Calculated properties

formula; symmetry; system; method; remark; result
K2Li2HfS4; #12; same cell size and shape as K2Li2HfSe4; HISS; doubtful; hole mass (harmonic mean over directions) 0.803 m_e
layered perovskite strontium pyroniobate; #36; uniaxial strain ∥ [001]: -0.8%; r²SCAN; -; "hole mass (harmonic mean over directions) 1.952 m_e; energy relative to the unstrained cell 0.490 meV/atom; uniaxial stress, positive in tension -1.212 GPa"
CaIn2O4; I4/mmm; -; SCAN; -; hole mass (harmonic mean over directions) 1.595 m_e
NaCdInCl6; #149; -; r²SCAN; doubtful; hole mass (harmonic mean over directions) 3.050 m_e
LaSH; P-6m2; at 9 GPa; LDA; -; hole mass (harmonic mean over directions) 0.374 m_e
gallium niobate (GaNbO4); #12; +4.5% equibiaxial strain in (001); PBEsol; -; "hole mass (harmonic mean over directions) 2.913 m_e; energy relative to the unstrained cell 44.39 meV/atom; mean in-plane stress, positive in tension 11.33 GPa"
Cd3PCl3; Pm; -; PBEsol; -; "hole mass (harmonic mean over directions) 0.334 m_e; shear modulus (Hill average) 7.07 GPa; Young's modulus (Hill average) 18.83 GPa; Poisson's ratio (Hill average) 0.332; longitudinal speed of sound in a polycrystal 2.744 km/s"
CsHgCoH6; #149; at p = 3 GPa; PBEsol; doubtful; hole mass (harmonic mean over directions) 6.024 m_e
CaMg5Se6; C2/m; -0.8% biaxial strain in the (100) plane; PBEsol; -; "hole mass (harmonic mean over directions) 0.367 m_e; energy relative to the unstrained cell 1.122 meV/atom; mean in-plane stress, positive in tension -1.041 GPa"
Hg2Zn3SSe4; #160; -; r²SCAN; -; hole mass (harmonic mean over directions) 0.201 m_e
InTlF6; #143; -; r²SCAN; doubtful: it relaxed to a cell whose proportions differ from the given one's by over 8%; "hole mass (harmonic mean over directions) 2.608 m_e; energy relative to the R-3 order -0.944 meV/atom"
Ba4Al6O12Te; #217; same cell size and shape as Sr4Al6O12Te; mBJ; doubtful; hole mass (harmonic mean over directions) 3.402 m_e
alpha-cristobalite GeO2; P41212; +3.6% shear strain between [100] and [001]; r²SCAN; -; "hole mass (harmonic mean over directions) 2.644 m_e; energy relative to the unstrained cell 2.726 meV/atom; shear stress 1.651 GPa"
Pb2OF2; #137; same cell size and shape as Sn2OF2; PBEsol; -; hole mass (harmonic mean over directions) 1.670 m_e
Li2C2N2TeSe; #156; -; r²SCAN; -; hole mass (harmonic mean over directions) 1.089 m_e
ScGa2YN4; #25; -; r²SCAN+rVV10; -; "hole mass (harmonic mean over directions) 2.095 m_e; median energy of the optical transitions 6.045 eV"